trigonal Sc5NiN6 in No. 164
functional: PET-OMat-S (machine-learned potential)
ΔHf: -1.52 eV/atom